Simulation summary

Task: estimate the harmonic phonons (r2SCAN, with PBEsol+U's Born charges) result for HoMnO3 (space group Pnma) (element: O).
Answer: square root of the one-axis MSD of oxygen atoms at 0 K calculated with the r²SCAN functional 0.0541 Å and square root of the one-axis MSD of oxygen atoms at 298 K calculated with the r²SCAN functional 0.075 Å